Calculations on the (101) face of tetragonal PtSm2BaO5 in No. 127 (terminated by Sm over 2 O) with r²SCAN (remark: 4f levels left out) yield an empty surface states below conduction bottom of 1.65 eV and a tensile surface stress averaged over directions of 1.3 N/m.
With r²SCAN+U, we obtain for the (11-20) face of rhombohedral Mn2Bi3Sb3O14 in No. 166 (terminated by a half layer of Bi2Sb2 over 2 O) an empty surface states below conduction bottom of 0.74 eV and a tensile surface stress averaged over directions of 0.5 N/m.
Calculations on the (110) surface of KNiPO4·H2O in Pmn21 (ending in H over O and O) with r²SCAN+U yield an empty surface states below conduction bottom of 0.82 eV and a tensile surface stress averaged over directions of 0.1 N/m.
Calculations on the (110) face of monoclinic Ag3RhP2O8 in No. 12 (terminated by AgO (out of AgPO) over P (out of AgPO) and 2 O) with r²SCAN yield an empty surface states below conduction bottom of 0.72 eV and a tensile surface stress averaged over directions of 1.4 N/m.
Calculations on the (10-11) face of rhombohedral niobium sesquioxide (Nb2O3) in No. 148 (terminated by O over O and 2 Nb) with r²SCAN yield an empty surface states below conduction bottom of 0.32 eV and a tensile surface stress averaged over directions of 0.2 N/m.
With r²SCAN+rVV10, we obtain for the (100) face of monoclinic C7H6AgF3N4O3S in No. 4 (terminated by CO over F) an empty surface states below conduction bottom of 0.25 eV and a tensile surface stress averaged over directions of 0.1 N/m.
Calculations on the (100) surface of PbGe(PO4)2 in C2/c (ending in half a plane of Pb over O) with r²SCAN yield an empty surface states below conduction bottom of 0.29 eV and a tensile surface stress averaged over directions of -0.3 N/m.